compound  system  method  remark  initial-state contribution to the O 1s binding energy shift from the average over O atoms in the defect-free film [eV]  initial-state chemical shift of the O 1s XPS binding energy from the same atom's defect-free value [eV]
a-In–Ga–Zn–O with cation ratio In:Ga:Zn = 1:4:1  O atom (bonded to 3 Ga; 3.21 Å from the defect) at an O vacancy holding two H (charge 0; as two H on metals; the missing O was bonded to 1 In, 1 Ga and 2 Zn; nearest metals Zn at 1.9 Å, Zn at 2.0 Å, In at 2.2 Å, Ga at 2.3 Å and Ga at 3.6 Å)  r²SCAN  not checked against measurements; a learned potential made the glass; includes a lasting rearrangement of the glass; with the core hole its sign may differ  0.41  0.24
amorphous gallium zinc oxide with an atomic Ga:Zn ratio of 2:1  O atom (bonded to 2 Ga and 2 Zn; 3.68 Å from the defect) at an O vacancy holding one H (charge +1; as H on metal; the missing O was bonded to 2 Ga and 1 Zn; nearest metals Zn at 1.9 Å, Ga at 2.0 Å, Ga at 2.5 Å, Ga at 3.1 Å and Ga at 3.2 Å)  r²SCAN  not checked against measurements; a learned potential made the glass; without the cell's charged background, about 0.2 eV higher per unit of positive charge; with the core hole its sign may differ  0.54  0.21
amorphous In-Ga-Zn oxide (In:Ga:Zn = 2:3:1)  O atom (bonded to 2 In and 1 Ga; 2.94 Å from the defect) at an O vacancy holding one H (charge -1; as H on metal; the missing O was bonded to 1 In and 2 Ga; nearest metals Ga at 1.7 Å, In at 1.8 Å, Ga at 2.1 Å, Ga at 3.0 Å and Ga at 3.5 Å)  r²SCAN  not checked against measurements; a learned potential made the glass; the structure isn't a minimum in HSE06; metals trap two of the electrons, and in HSE06 such forms are almost never as stable as charge +1; includes a lasting rearrangement of the glass; without the cell's charged background, about 0.2 eV higher per unit of positive charge; with the core hole its sign may differ  -0.34  0.03
amorphous indium gallium oxide with an atomic In:Ga ratio of 1:5  O atom (bonded to 3 Ga; to 1 In and 3 Ga without the defect; 2.81 Å from the defect) at an O vacancy (charge +2; the missing O was bonded to 3 Ga; nearest metals Ga at 2.1 Å, Ga at 2.5 Å, Ga at 2.8 Å, Ga at 3.1 Å and Ga at 3.2 Å)  r²SCAN  not checked against measurements; a learned potential made the glass; without the cell's charged background, about 0.2 eV higher per unit of positive charge; with the core hole its sign may differ  -0.17  0.17
amorphous gallium zinc oxide with an atomic Ga:Zn ratio of 1:2  O atom (bonded to 1 Ga and 3 Zn; 3.80 Å from the defect) at an O vacancy (charge +2; the missing O was bonded to 1 Ga and 3 Zn; nearest metals Zn at 2.3 Å, Zn at 2.4 Å, Zn at 2.7 Å, Ga at 3.0 Å and Ga at 3.5 Å)  r²SCAN  not checked against measurements; a learned potential made the glass; without the cell's charged background, about 0.2 eV higher per unit of positive charge; with the core hole its sign may differ  0.68  0.23
amorphous InGaZnO4 of low density (5.53 g/cm³)  O atom (neighbours Ga at 1.93 Å (which has 4 O), Zn at 2.01 Å (4 O), Zn at 2.08 Å (4 O), In at 2.18 Å (5 O); 2.56 Å from the defect) at an O vacancy holding two H (charge 0; as two H on metals; the missing O was bonded to 3 In and 1 Ga; nearest metals Ga at 1.9 Å, In at 2.3 Å, In at 2.4 Å, In at 2.8 Å and Zn at 3.3 Å)  r²SCAN  not checked against measurements; a learned potential made the glass; includes a lasting rearrangement of the glass; with the core hole its sign may differ  -0.18  -0.80
amorphous In-Ga-Zn oxide (In:Ga:Zn = 2:1:3)  O atom (bonded to 4 In; 3.20 Å from the defect) at an O vacancy (charge +2; the missing O was bonded to 3 In and 1 Zn; nearest metals Zn at 2.1 Å, In at 2.2 Å, In at 2.4 Å, In at 2.6 Å and In at 3.5 Å)  r²SCAN  not checked against measurements; a learned potential made the glass; includes a lasting rearrangement of the glass; without the cell's charged background, about 0.2 eV higher per unit of positive charge; with the core hole its sign may differ  0.56  0.33
amorphous indium gallium oxide with an atomic In:Ga ratio of 2:1  O atom (neighbours Ga at 1.85 Å (which has 4 O), In at 2.19 Å (5 O), In at 2.20 Å (6 O), In at 2.39 Å (6 O); 2.52 Å from the defect) at an O vacancy (charge +2; the missing O was bonded to 3 In; nearest metals In at 1.8 Å, In at 2.1 Å, In at 2.5 Å, In at 3.3 Å and Ga at 3.3 Å)  r²SCAN  not checked against measurements; a learned potential made the glass; includes a lasting rearrangement of the glass; without the cell's charged background, about 0.2 eV higher per unit of positive charge; with the core hole its sign may differ  0.55  0.67
a-In–Ga–Zn–O with cation ratio In:Ga:Zn = 3:2:1  O atom (bonded to 2 In and 2 Ga; 2.80 Å from the defect) at interstitial H (charge -1; as a hydroxyl; nearest metals Ga at 2.5 Å, Ga at 2.6 Å, Ga at 2.6 Å, In at 2.8 Å and In at 2.8 Å)  r²SCAN  not checked against measurements; a learned potential made the glass; it may ionize in a larger cell; metals trap two of the electrons, and in HSE06 such forms are almost never as stable as charge +1; includes a lasting rearrangement of the glass; without the cell's charged background, about 0.2 eV higher per unit of positive charge; with the core hole its sign may differ  0.58  0.20
amorphous gallium zinc oxide with an atomic Ga:Zn ratio of 5:1  O atom (bonded to 2 Ga and 1 Zn; 2.56 Å from the defect) at interstitial H (charge -1; as H on metal; nearest metals Ga at 1.5 Å, Ga at 2.5 Å, Ga at 2.8 Å, Ga at 2.9 Å and Ga at 2.9 Å)  r²SCAN  not checked against measurements; a learned potential made the glass; usually not the lowest form at this charge; includes a lasting rearrangement of the glass; without the cell's charged background, about 0.2 eV higher per unit of positive charge; with the core hole its sign may differ  -0.55  -0.10
amorphous gallium zinc oxide with an atomic Ga:Zn ratio of 1:5  O atom (bonded to 1 Ga and 3 Zn; 2.64 Å from the defect) at an O vacancy with one H 2.3 Å away (charge -1; as H on metal; the missing O was bonded to 2 Ga and 1 Zn; the metals nearest to the vacant site are Ga at 1.6 Å, Ga at 1.8 Å, Zn at 2.5 Å, Zn at 2.9 Å and Zn at 3.3 Å)  r²SCAN  not checked against measurements; a learned potential made the glass; metals trap two of the electrons, and in HSE06 such forms are almost never as stable as charge +1; without the cell's charged background, about 0.2 eV higher per unit of positive charge; with the core hole its sign may differ  0.24  -0.32
amorphous indium zinc oxide with an atomic In:Zn ratio of 1:5  O atom (bonded to 1 In and 3 Zn; to 1 In and 2 Zn without the defect; 2.71 Å from the defect) at interstitial H (charge +1; as a hydroxyl; nearest metals Zn at 2.2 Å, Zn at 2.4 Å, Zn at 2.6 Å, Zn at 2.7 Å and In at 2.8 Å)  r²SCAN  not checked against measurements; a learned potential made the glass; without the cell's charged background, about 0.2 eV higher per unit of positive charge; with the core hole its sign may differ  0.01  0.09